Simulation summary

We ran PBE on a (010)-oriented surface of BiSbO<sub>4</sub> (space group Cmmm, #65) (11.2 Å film) and found that its calculated electronic band gap is 0.83 eV.

We ran PBEsol on a (10-10)-oriented surface of Al<sub>2</sub>NP (space group R-3m, #166) (3.6 Å film) and found that its density of electronic states g(E) within roughly 0.2 eV on either side of the Fermi level is 0.326 states/eV per atom.

When a (001)-oriented surface of fcc Li (8.6 Å film) is calculated with PET-OMat-S (machine-learned potential), the surface energy γ is 0.44 J/m2.

We ran PBE on a neutral Cd vacancy in monteponite (CdO) (32-atom cell) and found that its cell spin magnetic moment is 2.075 Bohr magnetons and its max. atomic spin moment m<sub>s</sub> is 0.136 Bohr magnetons.

When the (10-10) surface of AgCl (space group P63mc) (14.6 Å film) is calculated with HSE06@PBE, the calculated direct gap E<sub>g</sub>,dir is 2.765 eV. Experiment gives bulk AgCl (phase not stated) a smallest direct gap of 5.46 eV (4.2 K, exciton peak plus binding energy, optical absorption).

When ScInGaAlO6 (space group R3) is calculated with r2SCAN (remark: doubtful: it includes the strain energy of another functional's geometry), the alloy formation enthalpy from the R3 parent compounds In<sub>2</sub>GaAlO<sub>6</sub> and Sc<sub>2</sub>GaAlO<sub>6</sub> is 1.136 meV atom⁻¹.

When a neutral Re vacancy in cubic ReO<sub>3</sub> (32-atom cell) is calculated with LDA (remark: doubtful), the density of electronic states g(E) within roughly 0.4 eV on either side of the Fermi level is 0.302 states/eV per atom.

We ran PBEsol on a neutral P vacancy in zincblende AlP (54-atom cell) (remark: doubtful) and found that its cell spin magnetic moment is 0.926 Bohr magnetons.

When W<sub>2</sub>GeSi<sub>3</sub> (space group Aem2, #39) is calculated with vdW-DF-cx, the density of electronic states g(E) within roughly 0.4 eV on either side of the Fermi level is 0.139 states/eV per atom.

When cubic K<sub>2</sub>SnCl<sub>6</sub> is calculated with PET-MAD-S 1.6 (machine-learned potential), the formation energy is -1.73 eV per atom. Experimentally, it has a formation enthalpy of -1482 kJ/mol (cubic).

When a (11-20)-oriented surface of In<sub>2</sub>AlNP<sub>2</sub> (space group P3m1, #156) (3.8 Å film) is calculated with LDA, the ionisation energy is 5.81 eV.

We ran HSE06 on a neutral C vacancy (site 6 of 8) in SnSi<sub>7</sub>C<sub>8</sub> (space group Pm, #6) (32-atom cell) and found that its calculated ε(lowest unoccupied) − ε(highest occupied) is 0.062 eV.